First-principles data

Within r2SCAN meta-GGA, Ba₃SmRhO₆ (R3̄c) is found to have an electron density of states mass of 7.3 m_e, an effective density of conduction states at 300 K of 5e+20 per cm³, a distance to the next conduction band of 0.00 eV, a hole mass of 6.5 m_e, a hole density of states mass of 12 m_e and an effective density of valence states at 300 K of 1e+21 per cm³.